Formula & Symmetry & Theory & Remark & m_e* [m0] \\
\hline
monoclinic KScSeS & C2/m & r2SCAN meta-GGA & doubtful & 0.73 \\